compound & functional & remark & result \\
\hline
gas-phase dissociative ionization e⁻ + SiH2(NEt2) → SiH(NEt2) + H⁺ + 2 e⁻ & PBE0-D3(BJ)//ωB97X-D3(BJ) & not checked against measurements & thermochemical threshold energy at 0 K 15.85 eV \\
isolated Ru adatom on Co(0001) with 25% Mn in the top layer & RPBE & the same calculation in r2SCAN+rVV10 missed its lab check on metal adatoms; functionals disagree on its spin; the added element's arrangement is assumed & adsorption energy from the free atom (negative if bound) -4.701 eV \\